DFT results

defect chalcopyrite Al<sub>2</sub>CdTe<sub>4</sub>, (100) face / HSE06, as a correction to r²SCAN+rVV10 / ionisation energy by HSE06: 6.39 eV
half-Heusler HfRhSb [F-43m], (110) surface / HSE06, with the vacuum from r²SCAN+rVV10 / ionisation energy by HSE06: 4.32 eV / electron affinity by HSE06: 2.83 eV
chalcopyrite zinc silicon phosphide [I-42d, tetragonal], (110) face / HSE06, with the vacuum from r²SCAN+rVV10 / ionisation energy by HSE06: 5.90 eV / electron affinity by HSE06 at the most stable face: 3.90 eV
PbZnF6 [R-3], (01-12) surface / HSE06, with the vacuum from r²SCAN+rVV10 / ionisation energy by HSE06: 11.55 eV / electron affinity by HSE06: 7.42 eV
trigonal Be<sub>2</sub>AsI [P-3m1, trigonal], (0001) face / HSE06, with the vacuum from r²SCAN+rVV10 / ionisation energy by HSE06: 2.71 eV / electron affinity by HSE06 at the most stable face: 2.00 eV
Cs2GeCl6 [Fm-3m], (111) surface / HSE06, with the vacuum from r²SCAN+rVV10 / ionisation energy by HSE06: 7.41 eV / electron affinity by HSE06: 3.95 eV
Al2WO6 [P-31m], (0001) surface / HSE06, with the vacuum from r²SCAN+rVV10 / ionisation energy by HSE06: 9.74 eV / electron affinity by HSE06: 5.93 eV
monoclinic Al<sub>2</sub>Cu<sub>2</sub>SeS<sub>3</sub> [C2, monoclinic], (20-1) face / HSE06, with the vacuum from r²SCAN+rVV10 / ionisation energy by HSE06: 6.18 eV / electron affinity by HSE06 at the most stable face: 3.31 eV